Calculations on a (0001)-oriented Sm<sub>18</sub>Si<sub>4</sub>As<sub>17</sub> surface (R-3m, no. 166) with PET-MAD, on structures that it relaxed and DFT didn't (remark: on (0001), nearest to Si) yield an activation energy for dissociative chemisorption of H<sub>2</sub>O(g) (ML potential energies and geometries) of 0.36 eV, a MLIP activation barrier E<sub>a</sub> for dissociation of adsorbed H<sub>2</sub>O at MLIP-optimized geometries of 0.60 eV and a transition-state energy E<sub>TS</sub> for dissociative adsorption of H<sub>2</sub>O (ML force field for both relaxation and energies) of 0.36 eV. With PET-MAD, on structures that it relaxed and DFT didn't, we obtain for the (010) surface of La2Pb5Sn3 (Cmmm) (remark: on (010), next to Pb) an activation energy for dissociative chemisorption of H<sub>2</sub>O(g) (ML potential energies and geometries) of 1.32 eV, a MLIP activation barrier E<sub>a</sub> for dissociation of adsorbed H<sub>2</sub>O at MLIP-optimized geometries of 1.53 eV, a transition-state energy E<sub>TS</sub> for dissociative adsorption of H<sub>2</sub>O (ML force field for both relaxation and energies) of 1.32 eV and a MLIP energy of adjacent coadsorbed H<sub>2</sub>O fragments (MLIP-relaxed structures) of 0.89 eV.